Task: estimate the r²SCAN result for F on O's site in amorphous InGaZnO4 (cooled at 270 K/ps) (at an O site originally bonded to Zn at 1.87 Å, Zn at 1.98 Å, In at 2.08 Å, In at 2.22 Å) (remark: a learned potential made the glass; not checked against measurements; one site in one model).
Answer: reaction energy ΔE for V_O (charge 0) + ½F2 → filled site (charge +1) with EF at the conduction band minimum (negative if favourable) -5.29 eV and reaction energy ΔE for V_O (charge +2) + ½F2 → filled site (charge +1) with EF at the conduction band minimum (negative if favourable) -5.46 eV

Q: What does r²SCAN give for the Cl dopant at the O site of amorphous Ga-Zn-O with cation ratio Ga:Zn = 2:1 (mean over sites) (remark: a learned potential made the glass; not checked against measurements)?
A: The reaction energy ΔE for V_O (charge 0) + ½Cl2 → filled site (charge +1) with EF at the conduction band minimum (negative if favourable) is -1.95 eV and the reaction energy ΔE for V_O (charge +2) + ½Cl2 → filled site (charge +1) with EF at the conduction band minimum (negative if favourable) is -2.44 eV.